Simulation summary

DFT-r2SCAN gives lanthanum yttriate (#11) (remark: without LO-TO splitting) a maximum zone-center phonon frequency (no LO-TO splitting) of 599 cm^-1.

DFT-r2SCAN predicts that ClFO7Pb2Se2Ti (#4) (remark: without LO-TO splitting) has a maximum zone-center phonon frequency (no LO-TO splitting) of 873 cm^-1.